Simulation summary

ZnSiO3 in Ibam by evGW@r2SCAN => computed Eg 7.3 eV
BeHg2Se3 in Cmc21, orthorhombic by HSE06 => computed Eg 1.2 eV
Al3RuTa2 in R-3m, rhombohedral by HSE06 => computed Eg 0.0 eV
Cu3Sc3Se8Si in P-4, tetragonal, biaxial ε∥ = -2.4%, (001) plane by r2SCANh => computed Eg 2.1 eV